Within MACE-MPA-0 (machine-learned potential), Ti5RuAl10 in P4mm is found to have a bulk modulus of 131 GPa.
the ordered Zr0.5Ti0.5GeSi(110) surface in F222 (11.0 Å thick) was studied in PBE, where its mean distance to the nearest neighbour equals 2.611 Å, its distance between the film's outermost nuclei equals 10.44 Å and its shortest distance between two atoms equals 2.569 Å.
A (10-10) film of ZnO (about 8 Å thick, with Te for the outermost O) was studied in PBEsol, where its density of states within about 0.2 eV of the Fermi level equals 0.163 states/eV per atom.
Within r2SCAN, HfZrVN3 in P-3m1 is found to have a density of states within about 0.4 eV of the Fermi level of 0.522 states/eV per atom.
A sheet of alpha-SnO in P4/nmm (3 layers) was studied in PBE+D3(BJ), where its electron affinity equals 3.83 eV. Experiment gives SnO (P4/nmm) an electron affinity of 3.8 eV (printed film about 4 nm thick, UPS).
The neutral V_Si defect (site 1 of 8) in HfTi2NbSi8 in Pm (supercell size: 24 atoms, reference: pure elements) was studied in PBEsol, where its formation energy equals 0.78 eV.
Within AM05, FePtNi6 in Fm-3m is found to have a density of states within about 0.4 eV of the Fermi level of 1.179 states/eV per atom, a spin polarisation near the Fermi level of -56.49 % and a largest spin moment on one atom of 2.964 μB.
Within revPBE, Zr3Si3N8 in R-3m is found to have a volume of 11.2 Å³ per atom.